Calculations on Ti$_2$NbCrC$_3$ (Cm) with PBEsol yield a DOS near E$_F$ (about ±0.2 eV) of 0.535 states/eV per atom.
Calculations on tetragonal TiRh with r2SCAN+rVV10 yield a DOS near E$_F$ (about ±0.2 eV) of 1.148 states/eV per atom and a mean Fermi velocity ⟨v$_F$⟩ of 3.731 10⁵ m/s.
With MS-PBEl, we obtain for Ba$_2$IrCuAl$_4$ (Amm2) a DOS near E$_F$ (about ±0.2 eV) of 0.525 states/eV per atom.
With SCAN, we obtain for Ca$_2$ScCu$_4$Ge$_3$ (P-4m2) a DOS near E$_F$ (about ±0.2 eV) of 0.395 states/eV per atom.
Calculations on NiAuSn$_8$ (C222) with PBEsol yield a DOS near E$_F$ (about ±0.2 eV) of 0.396 states/eV per atom, a G$_{VRH}$ of 25.78 GPa, a Hill-averaged Young's modulus of 68.54 GPa, a Poisson's ratio from the Hill-averaged bulk and shear moduli of 0.330, a speed of sound (longitudinal, polycrystalline) of 3.468 km/s and a transverse wave speed c$_T$ in a polycrystalline solid of 1.749 km/s.
Calculations on TiNbPd8 (P4/m) with optPBE-vdW yield a DOS near E$_F$ (about ±0.2 eV) of 0.890 states/eV per atom.
With PBEsol, we obtain for V$_2$WSiGe$_5$ (P1) a DOS near E$_F$ (about ±0.2 eV) of 0.490 states/eV per atom.
With r²SCAN, we obtain for Ni$_4$AgCu (Amm2) a DOS near E$_F$ (about ±0.2 eV) of 1.068 states/eV per atom, a near-E$_F$ spin polarization of -70.91 %, a G$_{VRH}$ of 53.75 GPa, a Hill-averaged Young's modulus of 145.8 GPa, a max. atomic spin moment m$_s$ of 0.677 Bohr magnetons and a Poisson's ratio from the Hill-averaged bulk and shear moduli of 0.357.
Calculations on VAsSiO (Pmma) (lattice parameters set to CrAsSiO values) with PBEsol yield a DOS near E$_F$ (about ±0.2 eV) of 0.562 states/eV per atom, a near-E$_F$ spin polarization of 42.51 % and a max. atomic spin moment m$_s$ of 1.216 Bohr magnetons.
Calculations on HfNi$_4$S$_4$ (I-42m) ((110) biaxial strain, ε = +1%) with r2SCAN+rVV10 yield a DOS near E$_F$ (about ±0.2 eV) of 0.826 states/eV per atom, an elastic strain energy of 1.291 meV/atom and an average of the two in-plane principal stresses (tension taken as positive) of 1.319 GPa.
With LDA, we obtain for ZrPt6Cu (P4/mmm) (at 16 GPa) a DOS near E$_F$ (about ±0.2 eV) of 0.804 states/eV per atom.
Calculations on HfZrAl (P6$_3$/mmc) with PBEsol yield a DOS near E$_F$ (about ±0.2 eV) of 0.944 states/eV per atom, a G$_{VRH}$ of 60.05 GPa, a Hill-averaged Young's modulus of 153.3 GPa, a second-order elastic constant C$_{11}$ of 197.9 GPa, a second-order elastic constant C$_{12}$ of 96.17 GPa and a second-order elastic constant C$_{13}$ of 60.82 GPa.
Calculations on TaSi3C4 (Amm2) (at 6 GPa) with SCAN yield a DOS near E$_F$ (about ±0.2 eV) of 0.232 states/eV per atom.
With SCAN, we obtain for Rb$_2$KHg$_3$Bi$_2$ (R-3m) (lattice parameters set to Rb$_2$KAu$_3$Bi$_2$ values) a DOS near E$_F$ (about ±0.2 eV) of 0.701 states/eV per atom.
Calculations on Ta$_2$SnTe$_3$S$_3$ (Cm) with rev-vdW-DF2 (remark: doubtful) yield a DOS near E$_F$ (about ±0.2 eV) of 0.381 states/eV per atom.
With WC, we obtain for CaCu$_3$O$_4$ (Cmmm) a DOS near E$_F$ (about ±0.2 eV) of 0.373 states/eV per atom and a max. atomic spin moment m$_s$ of 0.000 Bohr magnetons.
With HISS, we obtain for Ti$_2$TaV$_3$C$_4$ (P-3m1) (at a pressure of 4 GPa) (remark: doubtful: the cell isn't fully relaxed) a DOS near E$_F$ (about ±0.2 eV) of 0.282 states/eV per atom, a near-E$_F$ spin polarization of 16.21 % and a max. atomic spin moment m$_s$ of 1.282 Bohr magnetons.
Calculations on NiPd$_5$Si$_3$ (I-4m2) (-1.5% uniaxial strain parallel to [100]) with HSEsol yield a DOS near E$_F$ (about ±0.2 eV) of 0.315 states/eV per atom, an elastic strain energy of 1.686 meV/atom and a uniaxial stress (tension positive) of 1.112 GPa.
With r²SCAN, we obtain for La$_2$Pd$_4$GaAl$_3$ (P-4m2) (remark: doubtful) a DOS near E$_F$ (about ±0.2 eV) of 0.700 states/eV per atom.
With WC, we obtain for TaZn$_7$ (Fm-3m) a DOS near E$_F$ (about ±0.2 eV) of 0.286 states/eV per atom.
Calculations on Hf$_3$Ru (Pm-3n) (lattice parameters set to Nb$_3$Ru values) with PBEsol yield a DOS near E$_F$ (about ±0.2 eV) of 1.076 states/eV per atom.
Calculations on VNi$_5$Cu$_2$ (I4/mmm) ((001) biaxial strain, ε = +1.2%) with PBEsol yield a DOS near E$_F$ (about ±0.2 eV) of 0.676 states/eV per atom, an elastic strain energy of 1.913 meV/atom and an average of the two in-plane principal stresses (tension taken as positive) of 2.417 GPa.
With r2SCAN+rVV10, we obtain for Rh2NiAg3 (C2/m) a DOS near E$_F$ (about ±0.2 eV) of 0.913 states/eV per atom, a near-E$_F$ spin polarization of -53.48 % and a max. atomic spin moment m$_s$ of 0.911 Bohr magnetons.
Calculations on HfZrMg$_4$ (Immm) with r²SCAN yield a DOS near E$_F$ (about ±0.2 eV) of 0.958 states/eV per atom.